HfNbSi2 [Pmmm, No. 47] was studied in PET-OMat-S (machine-learned potential) (remark: without LO-TO splitting), where its top zone-centre optical mode equals 371 cm⁻¹.
Within GLLB-SC, ferroelectric LiTaO3 [R3c] (remark: doubtful) is found to have an electron band mass of 1.27 m₀.
ordered Cd0.75Zn0.25S0.75Se0.25 [R3m, No. 160] was studied in PBE, where its frequency of the lowest Γ-point optical mode (negative values denote imaginary frequencies) equals 52.12 cm⁻¹.
Within MACE-MPA-0 (machine-learned potential), ordered ZnSe0.75S0.25 [Pm-3m, No. 221] is found to have a cell volume per atom of 18.6 A^3/atom.